Within HSE06 on r2SCAN geometries, an O atom (bonded to 4 In; 3.62 Å from the defect) at interstitial H (charge +1; as a hydroxyl; nearest metals In at 2.4 Å, In at 2.6 Å, In at 2.7 Å, In at 2.9 Å and In at 3.0 Å) in amorphous In2O3 (remark: such values missed their lab check; a learned potential made the glass) is found to have a quadrupole coupling C_Q of ¹⁷O of 2.81 MHz.
Within r2SCAN meta-GGA, a Ga atom (bonded to 4 O; 2.64 Å from the defect) at interstitial H (charge -1; as a hydroxyl; nearest metals Ga at 2.3 Å, Ga at 2.5 Å, Ga at 2.6 Å, Zn at 2.6 Å and In at 2.6 Å) in amorphous InGaZnO_x (In/Ga/Zn molar ratio 2/1/2) (remark: not checked against measurements; a learned potential made the glass; metals trap two of the electrons, and in HSE06 such forms are almost never as stable as charge +1; includes a lasting rearrangement of the glass; without the cell's charged background, about 0.2 eV higher per unit of positive charge; with the core hole its sign may differ) is found to have an initial-state Ga 1s binding-energy shift (relative to its element's mean in the defect-free film) of 0.16 eV and an initial-state Ga 1s binding-energy shift (relative to the same atom without the defect) of 0.03 eV.